First-principles data

Q: What does DFT (PBEsol) give for O diffusion in fcc Ir along the Σ3 (112) symmetric tilt grain boundary with tilt axis [1-10] (remark: the same calculation in r2SCAN missed its lab check)?
A: The segregation energy relative to the most stable site in bulk Ir (negative = favourable) is -0.87 eV.